Computed values

PET-OMat-S (machine-learned potential) gives In2CuAgSe4 (I-4) a volume of 27 Å³ per atom.

RPBE predicts that NbTaAsP (Pmm2) (2 + 2 superlattice) has an average DOS within approximately ±0.4 eV of the Fermi level of 0.263 states/eV per atom.

DFT (LDA) predicts that an isolated sheet of WSTe (two layers, turned 180°, S over W) (remark: doubtful: the gap is so narrow that the bands may be crossed or inverted) has a calculated band gap of 0.0 eV.

PBE+D3(BJ) predicts that an isolated sheet of BiSbSTe2 (remark: doubtful) has an electron affinity (EA) of 4.3 eV.

DFT-PBEsol predicts that ordered TaSi0.75Ge0.25 (Pmmm) has a crystal density of 11.67 g/cm³, a nearest-neighbor distance averaged over all atoms of 2.580 angstrom, a lattice constant a of 3.538 angstrom, a cell length b of 4.679 angstrom, a c-axis length of 7.571 angstrom and a Ta–neighbour distance averaged over the 12 closest atoms of 2.845 angstrom.

DFT-PBEsol predicts that ReW2 (Fmmm) has an average DOS within approximately ±0.4 eV of the Fermi level of 0.760 states/eV per atom.

RPBE predicts that In2MnAlO6 (P-3m1) (2 + 2 superlattice) has a magnetic moment per atom of 0.4 Bohr magnetons per atom.

As measured, YAlO3 (perovskite, Pnma) has a formation enthalpy of -1813.4 kJ/mol (298 K). DFT-PBEsol predicts that YAlO3 (R-3c) has a ΔHf of -3.4 eV/atom.

DFT (LDA) predicts that an isolated sheet of cobalt dioxide (two layers, parallel, O over a deeper O) has a magnetic moment per atom of 0.3 Bohr magnetons per atom.

PBE+D3(BJ) gives an isolated sheet of ZrSSe a ΔHf of -1.4 eV/atom.

PBE+D3(BJ) gives an isolated sheet of gallium selenide (two layers, turned 180°, Se over Ga) a lattice constant a of 3.770 angstrom, a nearest-neighbor distance averaged over all atoms of 2.462 angstrom, a z_max − z_min of the atomic positions of 12.81 angstrom and a center-to-center interlayer distance of 7.992 angstrom.

DFT-PBEsol predicts that Al4P2AsSb (I-4) has a crystal density of 3.305 g/cm³, a nearest-neighbor distance averaged over all atoms of 2.421 angstrom, a lattice constant a of 5.699 angstrom, a c-axis length of 11.34 angstrom and an Al–neighbour distance averaged over the 4 closest atoms of 2.468 angstrom.

DFT (LDA) gives an isolated sheet of tungsten diselenide a calculated band gap of 1.7 eV.

PBE+D3 predicts that ordered In0.5Al0.5Sb (R3m) has a calculated band gap of 0.2 eV.

hybrid DFT (HSE06) predicts that an isolated sheet of germanium carbide has a calculated band gap of 2.9 eV.

DFT-PBEsol gives PrSbTe (P4/nmm) an average DOS within approximately ±0.4 eV of the Fermi level of 2.123 states/eV per atom, a DOS spin polarization near EF of 88.12 % and a largest atomic spin magnetic moment of 1.880 μB.

DFT (r2SCAN) gives ordered PbGe0.5Sn0.5 (P3m1) a volume of 35 Å³ per atom.

DFT-PBEsol gives Ni2PdMn (I-4m2) (remark: not the ground state) a crystal density of 9.586 g/cm³, a nearest-neighbor distance averaged over all atoms of 2.575 angstrom, a lattice constant a of 3.642 angstrom, a c-axis length of 7.282 angstrom and a Pd–neighbour distance averaged over the 12 closest atoms of 2.575 angstrom.

DFT (LDA) predicts that PdBrCl (R3m) (1 + 1 superlattice) has a calculated band gap of 0.0 eV.

DFT-PBEsol gives NbTaZr2N4 (P21/m) (2 + 2 superlattice) an average DOS within approximately ±0.4 eV of the Fermi level of 0.339 states/eV per atom.

hybrid DFT (HSE06) predicts that an isolated sheet of molybdenum disulfide (two layers, turned 180°, S over a hollow) has an ionization potential (IP) of 5.8 eV.

PBE+D3(BJ) predicts that an isolated sheet of ordered GaSe0.5S0.5 (two layers, parallel, S over a hollow) (remark: doubtful) has an electron affinity (EA) of 3.8 eV.

PET-OMat-S (machine-learned potential) predicts that ZrTiSiGe (P21) (2 + 2 superlattice) has a VRH shear modulus G of 74.57 GPa and an E_VRH of 188.4 GPa.

DFT-PBE predicts that WMoNb2S2Se6 (Pm) (2 + 2 superlattice) (remark: doubtful: it includes the strain energy of another functional's geometry) has a ΔHf of -0.8 eV/atom.